First-principles data

PBE run on Sn₂Ta₂Se₃S₅, nanosheet (remark: doubtful: it includes the strain energy of another functional's geometry) finished: mixing enthalpy ΔH_mix with respect to TaSnS₄ and TaSnSe₄ in the same 2D structure = -7.260 meV atom⁻¹